Task: estimate the PET-OMat-S (machine-learned potential) result for tetragonal Pd$_{2}$Ni$_{2}$GeTa in #99.
Answer: C$_{11}$ 163.6 GPa, C$_{12}$ 194.4 GPa, C$_{13}$ 145.9 GPa, C$_{33}$ 214.7 GPa and C$_{44}$ 41.50 GPa

Q: What does SevenNet-l3i5 (machine-learned potential) give for tetragonal TiPd$_{2}$NiGe$_{2}$ in #115?
A: The C$_{11}$ is 176.6 GPa, the C$_{12}$ is 145.0 GPa, the C$_{13}$ is 121.4 GPa, the C$_{33}$ is 266.4 GPa and the C$_{44}$ is -9.07 GPa.

Q: What does MACE-MPA-0 (machine-learned potential) give for tetragonal V$_{2}$Ru$_{3}$ in #139?
A: The C$_{11}$ is 307.3 GPa, the C$_{12}$ is 138.4 GPa, the C$_{13}$ is 177.8 GPa, the C$_{33}$ is 359.4 GPa and the C$_{44}$ is -17.24 GPa.

Q: What does vdW-DF3-opt1 give for rhombohedral ScWN$_{3}$ in #161 (remark: doubtful: the cell is unstable against strain in DFT)?
A: The C$_{11}$ is 384.3 GPa, the C$_{12}$ is 196.5 GPa, the C$_{13}$ is 125.8 GPa, the C$_{33}$ is 261.6 GPa and the C$_{44}$ is 21.13 GPa.

Task: estimate the HSE06 result for rhombohedral SrBiFeNbO$_{6}$ in #146 (remark: doubtful: the cell is unstable against strain in DFT).
Answer: C$_{11}$ 160.5 GPa, C$_{12}$ 134.9 GPa, C$_{13}$ 42.88 GPa, C$_{33}$ 128.0 GPa and C$_{44}$ 4.55 GPa

Task: estimate the EAM (force field) result for cubic CuAl in #221 (remark: doubtful: the cell is unstable against strain in DFT).
Answer: C$_{11}$ 53.42 GPa, C$_{12}$ 78.81 GPa and C$_{44}$ 46.53 GPa

Task: estimate the HSE06 result for cubic TiV$_{4}$Mo in #216.
Answer: C$_{11}$ -54.39 GPa, C$_{12}$ 338.6 GPa and C$_{44}$ 10.92 GPa

Task: estimate the PET-OMAD-S (machine-learned potential) result for tetragonal Ca$_{2}$Ir$_{4}$ZnPb$_{3}$ in #115.
Answer: C$_{11}$ 112.4 GPa, C$_{12}$ 86.44 GPa, C$_{13}$ 105.8 GPa, C$_{33}$ 170.5 GPa and C$_{44}$ -8.32 GPa

Q: What does PET-OMat-S (machine-learned potential) give for Ti2CrN in P63/mmc?
A: The C$_{11}$ is 98.43 GPa, the C$_{12}$ is 285.5 GPa, the C$_{13}$ is 102.9 GPa, the C$_{33}$ is 315.4 GPa and the C$_{44}$ is 17.73 GPa.

Q: What does SevenNet-l3i5 (machine-learned potential) give for tetragonal TlGa$_{2}$ in #139?
A: The C$_{11}$ is 30.89 GPa, the C$_{12}$ is 30.76 GPa, the C$_{13}$ is 26.34 GPa, the C$_{33}$ is 32.82 GPa and the C$_{44}$ is 0.97 GPa.

Task: estimate the r2SCAN result for Cu2SrSe2 in P-3m1 (remark: doubtful: the cell is unstable against strain in DFT).
Answer: C$_{11}$ 113.8 GPa, C$_{12}$ 42.16 GPa, C$_{13}$ 39.64 GPa, C$_{33}$ 121.0 GPa and C$_{44}$ -16.86 GPa

Task: estimate the MACE-MPA-0 (machine-learned potential) result for rhombohedral Ti$_{2}$Mo$_{2}$C$_{3}$ in #160.
Answer: C$_{11}$ 447.5 GPa, C$_{12}$ 178.4 GPa, C$_{13}$ 139.5 GPa, C$_{33}$ 356.5 GPa and C$_{44}$ -6.46 GPa

Q: What does PBEsol give for tetragonal MgSnS$_{2}$ in #129 (remark: doubtful: the cell is unstable against strain in DFT)?
A: The C$_{11}$ is 77.35 GPa, the C$_{12}$ is 17.52 GPa, the C$_{13}$ is 16.28 GPa, the C$_{33}$ is 49.78 GPa and the C$_{44}$ is -19.30 GPa.

Task: estimate the PET-OMat-S (machine-learned potential) result for cubic V$_{3}$Zn in #221.
Answer: C$_{11}$ 141.5 GPa, C$_{12}$ 163.3 GPa and C$_{44}$ 75.18 GPa

Task: estimate the SevenNet-0 (machine-learned potential) result for rhombohedral Sn$_{2}$LaTaO$_{6}$ in #148.
Answer: C$_{11}$ 96.63 GPa, C$_{12}$ 94.03 GPa, C$_{13}$ 34.69 GPa, C$_{33}$ 90.81 GPa and C$_{44}$ 38.81 GPa

Q: What does PET-MAD-S 1.6 (machine-learned potential) give for trigonal HfZr$_{3}$Ti$_{3}$Sn in #156?
A: The C$_{11}$ is 87.59 GPa, the C$_{12}$ is 137.8 GPa, the C$_{13}$ is 64.37 GPa, the C$_{33}$ is 164.8 GPa and the C$_{44}$ is 29.25 GPa.

Q: What does PET-OMat-S (machine-learned potential) give for cubic PdAgZnCd in #216?
A: The C$_{11}$ is 97.34 GPa, the C$_{12}$ is 99.22 GPa and the C$_{44}$ is 31.99 GPa.

Task: estimate the PET-OMat-S (machine-learned potential) result for Co4PtAl3 in P4mm.
Answer: C$_{11}$ 153.7 GPa, C$_{12}$ 183.3 GPa, C$_{13}$ 133.1 GPa, C$_{33}$ 222.5 GPa and C$_{44}$ 100.7 GPa

Q: What does PET-OMat-S (machine-learned potential) give for tetragonal MoRh$_{4}$Cu in #97?
A: The C$_{11}$ is 232.7 GPa, the C$_{12}$ is 274.1 GPa, the C$_{13}$ is 160.4 GPa, the C$_{33}$ is 279.7 GPa and the C$_{44}$ is 14.85 GPa.

Q: What does r2SCAN give for tetragonal KIn$_{3}$As$_{2}$Se$_{2}$ in #115 (remark: doubtful: the cell is unstable against strain in DFT)?
A: The C$_{11}$ is 71.64 GPa, the C$_{12}$ is 12.92 GPa, the C$_{13}$ is 29.50 GPa, the C$_{33}$ is 63.71 GPa and the C$_{44}$ is -20.56 GPa.

Task: estimate the PET-OMAD-S (machine-learned potential) result for SrMoS4 in I41/amd.
Answer: C$_{11}$ 50.80 GPa, C$_{12}$ 10.55 GPa, C$_{13}$ 18.14 GPa, C$_{33}$ 82.69 GPa and C$_{44}$ 8.19 GPa

Q: What does PET-OMat-S (machine-learned potential) give for Ba2CoAl in R3m?
A: The C$_{11}$ is 35.72 GPa, the C$_{12}$ is 23.06 GPa, the C$_{13}$ is 0.15 GPa, the C$_{33}$ is 0.21 GPa and the C$_{44}$ is -0.29 GPa.

Q: What does GFN1-xTB (tight binding) give for tetragonal Ag$_{5}$FBr$_{4}$ in #139?
A: The C$_{11}$ is 66.75 GPa, the C$_{12}$ is 45.94 GPa, the C$_{13}$ is 38.01 GPa, the C$_{33}$ is 74.56 GPa and the C$_{44}$ is -8.89 GPa.

Q: What does PET-OMat-S (machine-learned potential) give for trigonal V$_{2}$Cu in #164?
A: The C$_{11}$ is 216.7 GPa, the C$_{12}$ is 164.4 GPa, the C$_{13}$ is 100.2 GPa, the C$_{33}$ is 273.7 GPa and the C$_{44}$ is 24.53 GPa.